Crystal  Symmetry  Case  Functional  Result
RuPt₂NiAl₄  I4/mmm  cobalt-on-nickel substitution, 1 out of 4  DFT-HSE06  electronic density of states near the Fermi level (within about 0.4 eV) 0.240 states/eV per atom
Ta₂NbB₆  P3̄1m  lead-on-tantalum substitution, 1 out of 6  MACE-MPA-0 (machine-learned potential)  substitutional energy 5.91 eV
InMnGaF6  P312  neutral Li interstitial, 27-atom cell  DFT-PBEsol  calculated widest gap in the density of states around EF 1.358 eV; calculated HOMO-LUMO gap 0.660 eV
Na₂Cu₂CrTe₄ (010) surface  C2/m  7.9 Å thick film  DFT-HSE06  workfunction 4.71 eV
ZrInSn  Cmcm  -  DFT-r2SCAN  electronic density of states near the Fermi level (within about 0.4 eV) 0.459 states/eV per atom
SbSBr  C2/m  neutral vacant bromine site, 36-atom supercell  r2SCAN+D3(BJ)  average outward displacement of the defect's nearest neighbors -0.085 Å; maximum host-atom displacement Δr_max 0.165 Å
MnAs2F12  P-1  sheet, 2 layers  LDA+U  EA 6.38 eV
Y₂Mo₂Ge₂C  C2/m  -  DFT (LDA)  electronic density of states near the Fermi level (within about 0.2 eV) 0.293 states/eV per atom